DFT results

Formula  Symmetry  Case  Theory  Result
orthorhombic potassium gold sulfide (KAuS)  #63  -2.4% uniaxial deformation along [001]  DFT-PBEsol  lowest zone-center optical phonon frequency (negative if imaginary) 43.14 cm^-1
In3GaSbAs3  Pm  -0.75% biaxial strain in the (001) plane  DFT-PBE  largest As–ligand distance in the first coordination shell 2.751 Å; out-of-plane strain normal to (001) 0.519 %